Simulation summary

Compound & Space group & Method & Remark & Result \\
\hline
Ir$_5$B$_2$P(001) surface & I4/mcm & r²SCAN & perhaps lowered by a distortion & surface energy 1.47 J/m2 \\
Nb$_2$TaO$_6$(001) surface & P2$_1$/c & r²SCAN & perhaps lowered by a distortion & surface energy 1.22 J/m2 \\
Ga$_7$As$_3$O$_{18}$ & P-1 & r²SCAN+rVV10 & - & bulk modulus 140 GPa \\
VPt2N & R3m & r²SCAN & - & bulk modulus 241 GPa \\